Formula, Symmetry, Functional, Result
VWAuPt, Pmmm, PET-OMat-S (machine-learned potential), Hill shear modulus 86.87 GPa; Young's modulus E in the Hill approximation 230.9 GPa; Poisson's ratio (Hill) 0.329; aggregate compressional wave velocity VP 4.497 km/s; S-wave velocity of the polycrystalline material 2.270 km/s; Debye temperature derived from elastic moduli 304.3 K
rhombohedral intermetallic Zr2IrCo3, #166, PET-OMat-S (machine-learned potential), Hill shear modulus 82.65 GPa; Young's modulus E in the Hill approximation 215.0 GPa; elastic modulus C11 297.9 GPa; elastic modulus C12 124.1 GPa; elastic modulus C13 126.5 GPa; elastic modulus C33 269.7 GPa
cubic intermetallic CaLaCuGa, #216, PET-MAD-S 1.6 (machine-learned potential), Hill shear modulus 23.31 GPa; Young's modulus E in the Hill approximation 59.95 GPa; elastic modulus C11 69.06 GPa; elastic modulus C12 35.42 GPa; elastic modulus C44 29.01 GPa; Poisson's ratio (Hill) 0.286
orthorhombic titanium gallium silicide (TiGaSi), #63, SevenNet-0 (machine-learned potential), Hill shear modulus 44.86 GPa; Young's modulus E in the Hill approximation 119.9 GPa; Poisson's ratio (Hill) 0.337; aggregate compressional wave velocity VP 5.854 km/s; S-wave velocity of the polycrystalline material 2.903 km/s; Debye temperature derived from elastic moduli 392.1 K
rhombohedral strontium thallium oxide (SrTl2O2), #166, rev-vdW-DF2, Hill shear modulus 19.30 GPa; Young's modulus E in the Hill approximation 49.12 GPa; elastic modulus C11 84.88 GPa; elastic modulus C12 34.31 GPa; elastic modulus C13 19.41 GPa
orthorhombic ZrSi2C3, #44, DFT-PBEsol, Hill shear modulus 58.14 GPa; Young's modulus E in the Hill approximation 158.0 GPa; Poisson's ratio (Hill) 0.359; aggregate compressional wave velocity VP 7.917 km/s; S-wave velocity of the polycrystalline material 3.713 km/s
monoclinic strontium hafnium zirconium oxide (Sr2Hf2ZrO8), #12, MACE-MPA-0 (machine-learned potential), Hill shear modulus 41.94 GPa; Young's modulus E in the Hill approximation 110.8 GPa; highest Gamma-point phonon wavenumber of the calculated cell 604.9 cm^-1; ΔE_mix vs. C2/m Sr2Hf3O8 and C2/m Sr2Zr3O8 1.485 meV per atom; Poisson's ratio (Hill) 0.321; aggregate compressional wave velocity VP 5.087 km/s
rhombohedral GeSb2Se4, #166, DFT (LDA), Hill shear modulus 33.91 GPa; Young's modulus E in the Hill approximation 83.09 GPa; elastic modulus C11 111.2 GPa; elastic modulus C12 27.77 GPa; elastic modulus C13 31.27 GPa; elastic modulus C33 63.84 GPa
tetragonal intermetallic ScPt6In, #123, PET-OMat-S (machine-learned potential), Hill shear modulus 63.85 GPa; Young's modulus E in the Hill approximation 172.1 GPa; elastic modulus C11 247.6 GPa; elastic modulus C12 157.4 GPa; elastic modulus C13 160.7 GPa; elastic modulus C33 244.4 GPa
tetragonal rubidium nickel bromide (Rb2NiBr5), #107, DFT-r2SCAN, Hill shear modulus 5.60 GPa; Young's modulus E in the Hill approximation 14.74 GPa; elastic modulus C11 20.24 GPa; elastic modulus C12 9.28 GPa; elastic modulus C13 10.96 GPa; elastic modulus C33 16.69 GPa
rhombohedral ordered Sn0.375Si0.625, #160, MACE-MPA-0 (machine-learned potential), Hill shear modulus 28.41 GPa; Young's modulus E in the Hill approximation 75.39 GPa; elastic modulus C11 112.0 GPa; elastic modulus C12 53.89 GPa; elastic modulus C13 49.31 GPa; elastic modulus C33 124.8 GPa
SrSc2In3, P4/mmm, PET-MAD-S 1.6 (machine-learned potential), Hill shear modulus 15.27 GPa; Young's modulus E in the Hill approximation 41.64 GPa; elastic modulus C11 54.16 GPa; elastic modulus C12 51.98 GPa; elastic modulus C13 44.17 GPa; elastic modulus C33 69.37 GPa
orthorhombic intermetallic Y4AgAl3, #47, PET-OMAD-S (machine-learned potential), Hill shear modulus 21.15 GPa; Young's modulus E in the Hill approximation 56.93 GPa; Poisson's ratio (Hill) 0.346; aggregate compressional wave velocity VP 4.264 km/s; S-wave velocity of the polycrystalline material 2.068 km/s; Debye temperature derived from elastic moduli 243.8 K
orthorhombic barium triselenide, #63, rev-vdW-DF2, Hill shear modulus 8.13 GPa; Young's modulus E in the Hill approximation 21.62 GPa; structural energy difference relative to the P-421m form 90.11 meV per atom; Poisson's ratio (Hill) 0.330; aggregate compressional wave velocity VP 2.646 km/s; S-wave velocity of the polycrystalline material 1.333 km/s
Y2AgPt5P2, I4mm, PET-MAD-S 1.6 (machine-learned potential), Hill shear modulus 55.29 GPa; Young's modulus E in the Hill approximation 147.0 GPa; highest Gamma-point phonon wavenumber of the calculated cell 424.5 cm^-1; ΔE_mix vs. P4mm YPt3P and P4mm YAg3P 70.49 meV per atom; Poisson's ratio (Hill) 0.329; aggregate compressional wave velocity VP 4.178 km/s
tetragonal rubidium cesium zinc oxide (RbCsZnO2), #107, SevenNet-l3i5 (machine-learned potential), Hill shear modulus 10.54 GPa; Young's modulus E in the Hill approximation 26.97 GPa; elastic modulus C11 28.61 GPa; elastic modulus C12 8.96 GPa; elastic modulus C13 15.63 GPa; elastic modulus C33 60.95 GPa
MgMnPt2, Pmmm, SevenNet-0 (machine-learned potential), Hill shear modulus 22.66 GPa; Young's modulus E in the Hill approximation 64.56 GPa; Poisson's ratio (Hill) 0.424; aggregate compressional wave velocity VP 3.739 km/s; S-wave velocity of the polycrystalline material 1.356 km/s; Debye temperature derived from elastic moduli 182.7 K
monoclinic BaCu2SiTe3Se, #8, SevenNet-l3i5 (machine-learned potential), Hill shear modulus 7.09 GPa; Young's modulus E in the Hill approximation 19.58 GPa; Poisson's ratio (Hill) 0.381; aggregate compressional wave velocity VP 2.610 km/s; S-wave velocity of the polycrystalline material 1.146 km/s; Debye temperature derived from elastic moduli 125.4 K
rhombohedral Cd2Hg2SeTe3, #160, PET-OMAD-S (machine-learned potential), Hill shear modulus 12.52 GPa; Young's modulus E in the Hill approximation 34.16 GPa; elastic modulus C11 62.56 GPa; elastic modulus C12 32.59 GPa; elastic modulus C13 29.95 GPa; elastic modulus C33 67.34 GPa
Al2NP, P3m1, PET-OMAD-S (machine-learned potential), Hill shear modulus 50.94 GPa; Young's modulus E in the Hill approximation 133.3 GPa; elastic modulus C11 169.0 GPa; elastic modulus C12 81.92 GPa; elastic modulus C13 80.17 GPa; elastic modulus C33 229.9 GPa
tetragonal tungsten tantalum boride (W2TaB2), #127, SevenNet-0 (machine-learned potential), Hill shear modulus 71.67 GPa; Young's modulus E in the Hill approximation 199.0 GPa; elastic modulus C11 365.9 GPa; elastic modulus C12 256.1 GPa; elastic modulus C13 263.1 GPa; elastic modulus C33 385.9 GPa
TiV4W, F-43m, SevenNet-l3i5 (machine-learned potential), Hill shear modulus 44.94 GPa; Young's modulus E in the Hill approximation 124.7 GPa; elastic modulus C11 244.7 GPa; elastic modulus C12 153.4 GPa; elastic modulus C44 44.47 GPa; Poisson's ratio (Hill) 0.387
Hf2PtSi2, Immm, SevenNet-0 (machine-learned potential), Hill shear modulus 56.66 GPa; Young's modulus E in the Hill approximation 154.0 GPa; Poisson's ratio (Hill) 0.359; aggregate compressional wave velocity VP 4.624 km/s; S-wave velocity of the polycrystalline material 2.168 km/s; Debye temperature derived from elastic moduli 283.9 K
monoclinic silver aluminum indium oxide (Ag2AlInO4), #12, DFT-r2SCAN, Hill shear modulus 44.73 GPa; Young's modulus E in the Hill approximation 121.7 GPa; highest Gamma-point phonon wavenumber of the calculated cell 660.4 cm^-1; ΔE_mix vs. R-3m AgAlO2 and R-3m AgInO2 59.18 meV per atom; Poisson's ratio (Hill) 0.360; aggregate compressional wave velocity VP 5.481 km/s